[DFT-PBE] W2Co6P3 (space group Pmmn): volume = 11 Å3/atom
[DFT (LDA)] HfTaN (space group Pm) (remark: doubtful: it includes the strain energy of another functional's geometry): formation energy from the elements = -1.5 eV atom⁻¹
[DFT-PBE] trigonal CrCuSeTe (space group P3m1): total magnetic moment per atom = 0.8 μB/atom
[DFT-r2SCAN] orthorhombic RuNiGe₂ (space group Pmc2₁), (001) biaxial strain, ε = -1.2%: volume = 14 Å3/atom
[MACE-MPA-0 (machine-learned potential)] orthorhombic TaNb₂C₃ (space group Cmmm): shear modulus (VRH average) = 192.4 GPa, Hill Young's modulus E_H = 488.4 GPa
[PBE+D3(BJ)] trigonal ordered GaTe₀.₂₅Se₀.₇₅ (space group P3m1), ε_[11̄00] = -1.5%, uniaxial: computed direct gap E_g,dir = 0.480 eV
[DFT-HSE06] ZrSe2 (space group P-3m1), -1% uniaxial strain along [1-100] (remark: doubtful: the step to a band edge, which was taken from another method's bands, may not hold here): computed band gap E_g = 0.6 eV; vs experiment: unstrained ZrSe2 (P-3m1): optical gap = 1.2 eV (nominal composition, actually Se-deficient, optical measurements)
[DFT-PBEsol] fluorite TiO₂: structural energy difference relative to the P21/c form = 229.2 meV atom⁻¹